CsRbCd2SbBi (Pma2, no. 28), 2 + 2 superlattice by DFT (r2SCAN) => average nearest-neighbor distance around Cs (CN = 9) 3.919 Å